Simulation summary

When Pd5BiSe2 (I4/mmm) is calculated with rVV10, the elastic stiffness coefficient c33 is 50.41 GPa, the elastic stiffness coefficient c44 is 19.17 GPa and the Poisson's ratio (Voigt–Reuss–Hill average) is 0.356.
When a neutral Al_{Y} center in Y2Au3Al4Sn (P-4m2) (supercell size: 40 atoms) is calculated with MS0, the DOS within ~0.4 eV of EF is 0.303 states/eV per atom.
When a Sb_{Te} center in ordered Mg0.25Zn0.75Se0.75Te0.25 (P3m1) (substituted fraction x = 1/4) is calculated with r2SCAN+D4 (remark: doubtful: the moment doesn't fit the electron count, so bands are partly filled on this k-mesh), the calculated maximum bandgap in the neighbourhood of the Fermi energy is 0.541 eV and the calculated occupied-unoccupied gap is 0.000 eV.
When inverse perovskite Sr3GeO(001) (Pnma) (film 7.1 angstroms in thickness) is calculated with PBEsol (remark: doubtful: the cell's symmetry or starting geometry may have kept it from a lower structure), the E_surf is 0.59 J/m².
We ran LDA on a Se_{N} center (site 2 of 3) in alpha-P3N5 (C2/c) (substituted fraction x = 1/20) (remark: doubtful: the moment doesn't fit the electron count, so bands are partly filled on this k-mesh) and found that its net spin magnetisation per cell is 0.834 μ_B and its largest atomic spin magnetic moment is 0.120 μ_B.
When RhCo(110) (I4_1/amd) (film 6.4 angstroms in thickness) is calculated with PBEsol, the magnetic moment is 1.14 μB/atom.
When a neutral Nb vacancy in NbRu3Ni2Al4 (Amm2) (40-atom cell, from the pure elements) is calculated with PET-OMAD-S (machine-learned potential), the E_form is 1.76 eV.
We ran r2SCAN+D4 on LuLaO2(11-20) (R-3m) (film 5.1 angstroms in thickness) and found that its E_surf is 1.69 J/m².
We ran r2SCAN+D3(BJ)-ATM on Cu substituting for Mg (site 2 of 2) in Mg5Zn3O8 (I4/mmm) (1 in 10) and found that its substitution energy is 4.92 eV.
We ran r2SCAN+SOC on a neutral Va_{Sb} center in Pd5Cu2Sb (C2/m) (supercell size: 32 atoms) (remark: doubtful: the average over energy may be far from the value at the Fermi level itself, and can even change the other way) and found that its DOS within ~0.4 eV of EF is 0.633 states/eV per atom.
When a neutral Ir-on-V antisite (site 1 of 3) in V7Ir (I4/mmm) (32-atom cell) is calculated with HSE06, the DOS within ~0.4 eV of EF is 0.615 states/eV per atom.
We ran HSE06 on RbPS3(110) (Immm) (film 5.4 angstroms in thickness) and found that its calculated band gap Eg is 3.23 eV.
We ran r2SCAN+rVV10 on a neutral Pd vacancy (site 3 of 4) in Mg2MoPd9 (P4/mmm) (48-atom cell) and found that its DOS within ~0.4 eV of EF is 0.701 states/eV per atom.
When a Pt_{Ni} center (site 2 of 3) in Pd3Ni3GeSi5 (P4mm) (substituted fraction x = 1/12) is calculated with PBEsol, the DOS within ~0.4 eV of EF is 0.305 states/eV per atom.
When U2Ir2In(100) (P4/mbm) (film 7.6 angstroms in thickness) is calculated with HSE06 (remark: doubtful), the electron work function is 3.27 eV.
When S substituting for O in CuRh2O4 (I41/amd) (1 in 16) is calculated with BEEF-vdW (remark: doubtful: it includes the strain energy of another functional's geometry), the substitution energy is 1.02 eV.
We ran SevenNet-l3i5 (machine-learned potential) on a Cr_{Al} center in NiAs-type AlP (substituted fraction x = 1/18) and found that its substitution energy is -0.15 eV.
When a Sn_{Ga} center in ordered Ga0.25Al0.75P0.75Sb0.25 (P3m1) (substituted fraction x = 1/4) is calculated with HSE06, the calculated occupied-unoccupied gap is 0.000 eV.
When a Nb_{Ta} center in Ti3TaIn2C2 (P3m1) (substituted fraction x = 1/4) is calculated with vdW-DF2 (remark: doubtful: it includes the strain energy of another functional's geometry), the substitution energy is -0.14 eV.
We ran r2SCAN on a neutral Nb-on-Sn antisite (10-fold site) in NbSn5 (Pmma) (24-atom cell, Sn-rich) and found that its E_form is -0.37 eV.
When the (110) surface of In6HgTe4 (P-1) (4.0 Å film) is calculated with PBEsol, the electron affinity (EA) is 4.21 eV.
We ran MS1 on the (101) surface of MnAl (I41/amd) (13.2 Å film) (remark: doubtful: it includes the strain energy of another functional's geometry) and found that its E_surf is 2.17 J/m².
We ran HSE06 on Fr4OCl2(100) (I4/mmm) (film 5.8 angstroms in thickness) and found that its calculated lowest direct bandgap is 1.815 eV.
We ran PBEsol on MnAu2Zn (Fm-3m) and found that its DOS within ~0.2 eV of EF is 0.440 states/eV per atom, its mean Fermi velocity ⟨vF⟩ is 7.913 10⁵ m/s, its degree of spin polarisation around EF is -31.80 % and its largest atomic spin magnetic moment is 3.852 μ_B.
When a neutral Va_{Be} center in ordered BeCl1.5I0.5 (Cm) (36 atoms per supercell, pure elements as reference) is calculated with PET-OMat-S+D3(BJ) (machine-learned potential), the E_form is 3.88 eV.
We ran PBEsol on Co2Pt5Ni3(100) (C2/m) (film 12.2 angstroms in thickness) and found that its DOS within ~0.2 eV of EF is 1.370 states/eV per atom, its degree of spin polarisation around EF is -59.35 % and its largest atomic spin magnetic moment is 2.028 μ_B.
When a neutral Va_{Al} center (site 4 of 7) in Al7P2As3Sb2 (R3m) (supercell size: 56 atoms) is calculated with LDA (remark: doubtful: the moment doesn't fit the electron count, so bands are partly filled on this k-mesh), the net spin magnetisation per cell is 0.702 μ_B and the largest atomic spin magnetic moment is 0.254 μ_B.
We ran optB88-vdW on W2Si14GeC15 (Cm) and found that its DOS within ~0.4 eV of EF is 0.168 states/eV per atom.
We ran PBEsol on an Y_{Er} center in ErAuCu4 (F-43m) (substituted fraction x = 1/4) and found that its unit cell dimension a is 7.007 Å, its mean dopant-site bond length (CN = 16) is 2.942 Å and its lattice volume change on a per-atom basis is 0.163 %.
When Co4InS8(001) (F-43m) (film 4.8 angstroms in thickness) is calculated with PBEsol, the E_surf is 0.37 J/m².
When BaSr2Pd(001) (Cmcm) (film 20.7 angstroms in thickness) is calculated with r2SCAN, the mean NN distance is 3.192 Å, the film thickness t from the outermost nuclear positions is 19.56 Å and the smallest interatomic separation is 3.137 Å.
When Ti2NbCN2(110) (I4/mmm) (film 8.6 angstroms in thickness) is calculated with r2SCAN-L, the DOS within ~0.2 eV of EF is 0.455 states/eV per atom.